Calculated properties

## AuCu4 (I4/mmm)
HSE12s results
average DOS within approximately ±0.2 eV of the Fermi level: 0.222 states/eV per atom

## Mg3Ru2PtSn3 (#189), (10-10) surface plane, 19.4-Å-thick slab
HSE06 results
remark: doubtful
average DOS within approximately ±0.2 eV of the Fermi level: 0.330 states/eV per atom

## h-W2N3, free-standing 2D crystal, layer count 2
HSE12s results
average DOS within approximately ±0.2 eV of the Fermi level: 0.288 states/eV per atom

## CaZn2Sn2 (#139), (100) surface plane, 4.5-Å-thick slab
PBEsol results
average DOS within approximately ±0.2 eV of the Fermi level: 0.383 states/eV per atom

## Ti3MoIr2 (#65), (100) surface plane, 4.4-Å-thick slab
PBEsol results
average DOS within approximately ±0.2 eV of the Fermi level: 0.940 states/eV per atom

## V3W5 (#123), (110) surface plane, 10.9-Å-thick slab
HSE06 results
average DOS within approximately ±0.2 eV of the Fermi level: 0.543 states/eV per atom

## Sc2NS (#194), (11-20) surface plane, 6.6-Å-thick slab
HSE06 results
average DOS within approximately ±0.2 eV of the Fermi level: 0.401 states/eV per atom

## La5Se4S (I4/mmm), (110) surface, 6.0 Å film
LDA results
average DOS within approximately ±0.2 eV of the Fermi level: 0.433 states/eV per atom

## Ca3Au2AgIn3 (#189)
HSE06 results
remark: doubtful
average DOS within approximately ±0.2 eV of the Fermi level: 0.429 states/eV per atom

## NiCuAl2 (#123)
LDA (VWN) results
average DOS within approximately ±0.2 eV of the Fermi level: 0.233 states/eV per atom
mean carrier speed at the Fermi energy: 9.093 10⁵ m/s

## TaTe5 (#63), free-standing 2D crystal, layer count 2
r2SCAN+D3(BJ)-ATM results
average DOS within approximately ±0.2 eV of the Fermi level: 0.424 states/eV per atom

## BaCaZn (#129), (110) surface plane, 5.4-Å-thick slab
BEEF-vdW results
average DOS within approximately ±0.2 eV of the Fermi level: 1.203 states/eV per atom

## YPdBC (#129), (100) surface plane, 5.6-Å-thick slab
HSE06 results
average DOS within approximately ±0.2 eV of the Fermi level: 0.287 states/eV per atom

## HfTi4N4 (I4/m), (001) surface, 8.4 Å film
r2SCAN+SOC results
average DOS within approximately ±0.2 eV of the Fermi level: 0.454 states/eV per atom

## Sc3Pt2Ga3 (P-62m)
r2SCAN+SOC results
average DOS within approximately ±0.2 eV of the Fermi level: 0.488 states/eV per atom

## CoAgCu5 (#160), (11-20) surface plane, 5.2-Å-thick slab
r2SCAN results
remark: doubtful
average DOS within approximately ±0.2 eV of the Fermi level: 0.356 states/eV per atom
electron spin polarization in an energy window around E_F: -19.46 %

## Sc3Rh2Al (P4/mmm), (110) surface, 9.1 Å film
HSE06 results
remark: doubtful
average DOS within approximately ±0.2 eV of the Fermi level: 0.539 states/eV per atom

## Au2Ag6Sb (#71), (010) surface plane, 13.0-Å-thick slab
r2SCAN+rVV10 results
average DOS within approximately ±0.2 eV of the Fermi level: 0.311 states/eV per atom

## NiAs-type TiS, (11-20) surface plane, 14.4-Å-thick slab
PBEsol results
average DOS within approximately ±0.2 eV of the Fermi level: 0.713 states/eV per atom

## CaZn2GaSi (#119), (100) surface plane, 6.0-Å-thick slab
r2SCAN results
remark: doubtful
average DOS within approximately ±0.2 eV of the Fermi level: 0.370 states/eV per atom

## Cu2SiSe4 (#121), (101) surface plane, 14.2-Å-thick slab
HSE06 results
average DOS within approximately ±0.2 eV of the Fermi level: 0.526 states/eV per atom

## Be2Re, slab cut parallel to the (10-10) plane, thickness ≈ 11 Å, Hf substituted for the outermost Be
r2SCAN results
average DOS within approximately ±0.2 eV of the Fermi level: 0.466 states/eV per atom

## SrLaIr2Ge4 (#38), (010) surface plane, 4.4-Å-thick slab
optB88-vdW results
average DOS within approximately ±0.2 eV of the Fermi level: 0.552 states/eV per atom

## Sc3RhCo2 (#123)
HSE06 results
remark: doubtful
average DOS within approximately ±0.2 eV of the Fermi level: 0.290 states/eV per atom